PBEsol+DMFT predicts that Ti2RhPdGa2 (P-6m2) has a maximum long-time d-shell magnetic moment in the paramagnetic phase of 0.152 μ_B, a largest instantaneous d-shell moment m$_{inst}$ of 1.615 μ_B and a QP mass enhancement of 1.179.
DFT-r2SCAN gives LiNbO3-type MgTiO$_{3}$ (R3c) a static k value of 21.9. In the lab, MgTiO3 (R-3) shows a static permittivity of 17 (ceramic, at 1 MHz).